Calculated properties

| Formula | Space group | Method | Result |
|---|---|---|---|
| hexagonal FeNbB<sub>4</sub> | No. 191 | r2SCAN meta-GGA | imaginary part of the dielectric constant due to interband transitions at 0.5 eV 41; imaginary part of the dielectric constant due to interband transitions at 0.75 eV 43; imaginary part of the dielectric constant due to interband transitions at 1 eV 37; imaginary part of the dielectric constant due to interband transitions at 1.25 eV 38; imaginary part of the dielectric constant due to interband transitions at 1.5 eV 31; imaginary part of the dielectric constant due to interband transitions at 2 eV 28 |
| tetragonal BiRuSc<sub>2</sub> | No. 123 | r2SCAN meta-GGA | imaginary part of the dielectric constant due to interband transitions at 3 eV 17; imaginary part of the dielectric constant due to interband transitions at 5 eV 8.5 |
| Y3IrAl3SnSi | P-6 | r2SCAN meta-GGA | imaginary part of the dielectric constant due to interband transitions at 0.5 eV 13; imaginary part of the dielectric constant due to interband transitions at 0.75 eV 6.6; imaginary part of the dielectric constant due to interband transitions at 1 eV 11; imaginary part of the dielectric constant due to interband transitions at 1.25 eV 16; imaginary part of the dielectric constant due to interband transitions at 1.5 eV 17; imaginary part of the dielectric constant due to interband transitions at 2 eV 19 |
| La2Mg3Sn2 | C2/m | r2SCAN meta-GGA | imaginary part of the dielectric constant due to interband transitions at 0.5 eV 36; imaginary part of the dielectric constant due to interband transitions at 0.75 eV 20; imaginary part of the dielectric constant due to interband transitions at 1 eV 27; imaginary part of the dielectric constant due to interband transitions at 1.25 eV 24; imaginary part of the dielectric constant due to interband transitions at 1.5 eV 24; imaginary part of the dielectric constant due to interband transitions at 2 eV 22 |
| orthorhombic Ir<sub>2</sub>Rh<sub>3</sub>Sr<sub>2</sub>B<sub>4</sub> | No. 69 | r2SCAN meta-GGA | imaginary part of the dielectric constant due to interband transitions at 0.5 eV 26; imaginary part of the dielectric constant due to interband transitions at 0.75 eV 19; imaginary part of the dielectric constant due to interband transitions at 1 eV 16; imaginary part of the dielectric constant due to interband transitions at 1.25 eV 20; imaginary part of the dielectric constant due to interband transitions at 1.5 eV 16; imaginary part of the dielectric constant due to interband transitions at 2 eV 19 |
| orthorhombic SnNiSe | No. 29 | r2SCAN meta-GGA | imaginary part of the dielectric constant due to interband transitions at 0.5 eV 8.4; imaginary part of the dielectric constant due to interband transitions at 0.75 eV 21; imaginary part of the dielectric constant due to interband transitions at 1 eV 22; imaginary part of the dielectric constant due to interband transitions at 1.25 eV 23; imaginary part of the dielectric constant due to interband transitions at 1.5 eV 29; imaginary part of the dielectric constant due to interband transitions at 2 eV 31 |
| tetragonal CrFeN<sub>2</sub> | No. 122 | r2SCAN meta-GGA | imaginary part of the dielectric constant due to interband transitions at 3 eV 10; imaginary part of the dielectric constant due to interband transitions at 5 eV 7.7 |
| tetragonal AuPd<sub>2</sub>Ba<sub>5</sub> | No. 140 | r2SCAN meta-GGA | imaginary part of the dielectric constant due to interband transitions at 3 eV 5.7; imaginary part of the dielectric constant due to interband transitions at 5 eV 4.0 |